Simulation summary

In<sub>2</sub>O<sub>3</sub> (Ia-3) doped with lead to 4.8×10²⁰ cm⁻³ (1.56% of the indium sites), dopants: neutral and periodic, site neighbors: 6 O, lattice: undoped r2SCAN, site symmetry: 2, SOC: off by LAK on r2SCAN geometries (remark: the same calculation in HSE06 missed its lab check; another form is close in energy, and other methods may prefer it) -> theoretical change in the band gap (undoped host with as many electrons in jellium) -0.002 eV, rise of the absorption edge (undoped host with as many electrons in jellium) 0.820 eV, optical effective mass (undoped host with as many electrons in jellium) 0.334 m_e, unscreened plasma energy (undoped host with as many electrons in jellium) 1.40 eV
Pt at the (10-11)[1-210] symmetric tilt grain boundary of hcp Ru, one segregated atom for every 0.66 nm² of boundary by DFT-r2SCAN (remark: this method missed its lab check) -> segregation energy from a substitutional site in bulk Ru (negative if bound) (most stable site) -0.07 eV
the aqueous equilibrium [Ba(H2O)9]²⁺ + C3H2O4²⁻ ⇌ [Ba(C3H2O4)(H2O)8] + H2O, ligand, in any protonation state: malonate by r2SCAN-D4/SMD//B3LYP-D4 with no outer waters (remark: the same calculation in ωB97M-V/SMD missed its lab check; the method's mean absolute error on like measurements is 10.1 log units) -> log10 of the binding constant at 25 °C 5.2
Zn(C<sub>2</sub>H<sub>5</sub>)<sub>2</sub>* + WCl<sub>6</sub>* → Zn(C<sub>2</sub>H<sub>5</sub>)<sub>2</sub>Cl* + WCl<sub>5</sub>* on W(110) by harmonic transition-state theory on r2SCAN+rVV10//rev-vdW-DF2 (remark: the same calculation in rev-vdW-DF2 missed its lab check on barriers; only an estimate, as no saddle converged) -> log10 of the forward rate constant in s⁻¹ (200 °C, per site at unit coverages) 4.6, log10 of the forward rate constant in s⁻¹ (300 °C, per site at unit coverages) 5.9, log10 of the forward rate constant in s⁻¹ (400 °C, per site at unit coverages) 6.9